Computed values

crystal; symmetry; case; method; remark; surface energy relative to the bulk and H2 molecules [J/m²]
SnGe2; Imma; (110) surface, 11.9 Å film, hydrogen-capped; DFT-HSE06; doubtful: it includes the strain energy of another functional's geometry; 0.323
SiGe(0 1 0) slab; Cm; d_slab = 7.9 Å, hydrogen termination; DFT-PBEsol; -; 0.263
SnGeSi4; I-4m2; (100) surface, 4.0 Å film, hydrogen-capped; PET-OMat-S (machine-learned potential); -; 0.129
Ge2Si(0 0 1) slab; C2; d_slab = 12.1 Å, hydrogen termination; WC; doubtful: it includes the strain energy of another functional's geometry; 0.410
SnGe3(1 1 0) slab; Pmm2; d_slab = 3.5 Å, hydrogen termination; PET-MAD-S 1.6 (machine-learned potential); -; 0.539
SnSi2Ge3(0 1 0) slab; Cmc2_1; d_slab = 10.5 Å, hydrogen termination; SevenNet-0 (machine-learned potential); -; 0.088
SnGe(0 0 1) slab; P2_1; d_slab = 15.1 Å, hydrogen termination; DFT-r2SCAN; -; 0.663
Si (silicon); P2_1/m; (0 0 1) face, d_slab = 15.7 Å, hydrogen termination; revTPSS; doubtful: it includes the strain energy of another functional's geometry; 0.070
Sn2GeSi; P-3m1; (10-10) surface, 7.3 Å film, hydrogen-capped; DFT-HSE06; doubtful: it includes the strain energy of another functional's geometry; 0.102
SnGe5(0 1 0) slab; P2_1/m; d_slab = 8.2 Å, hydrogen termination; vdW-DF2; doubtful: it includes the strain energy of another functional's geometry; 0.451
SiSn(0 0 1) slab; I2_13; d_slab = 14.3 Å, hydrogen termination; r2SCAN+SOC; doubtful: it includes the strain energy of another functional's geometry; 0.010
SnGe4Si; Cm; (010) surface, 6.1 Å film, hydrogen-capped; DFT-PBEsol; -; 0.306
GeSi3(0 0 1) slab; Pmmn; d_slab = 16.4 Å, hydrogen termination; PET-OMAD-S (machine-learned potential); doubtful: the cell's symmetry or starting geometry may have kept it from a lower structure; 0.497
Si3Ge2Sn(0 1 0) slab; Cm; d_slab = 8.0 Å, hydrogen termination; PET-OMat-S (machine-learned potential); -; 0.139
Ge5Si(0 0 1) slab; P2_1/m; d_slab = 9.7 Å, hydrogen termination; DFT-PBEsol; -; 0.218
Ge4Si; C2/m; (100) surface, 5.7 Å film, hydrogen-capped; DFT-PBEsol; -; 0.457
Ge2Si5(1 0 0) slab; C2/m; d_slab = 15.7 Å, hydrogen termination; LAK; doubtful: it includes the strain energy of another functional's geometry; 0.299
SnGe4(1 1 0) slab; I4_1/a; d_slab = 9.8 Å, hydrogen termination; DFT-HSE06; doubtful: it includes the strain energy of another functional's geometry; 0.439
SnSiGe2(0 1 0) slab; Pmc2_1; d_slab = 14.2 Å, hydrogen termination; DFT-r2SCAN; -; 0.393
4H-germanium(10-11) slab; -; d_slab = 7.6 Å, hydrogen termination; DFT-r2SCAN; -; 0.434
GeSi5(0 1 0) slab; P2/c; d_slab = 10.9 Å, hydrogen termination; optB88-vdW; doubtful: it includes the strain energy of another functional's geometry; 0.591
Ge3Si(1 1 0) slab; P2_1/m; d_slab = 10.1 Å, hydrogen termination; LAK; doubtful: it includes the strain energy of another functional's geometry; 0.281
Sn2GeSi2(1 0 0) slab; C2/m; d_slab = 10.4 Å, hydrogen termination; DFT-r2SCAN; -; 0.331
Sn2Si5; C2/m; (100) surface, 16.4 Å film, hydrogen-capped; PET-MAD-S 1.6 (machine-learned potential); -; 0.472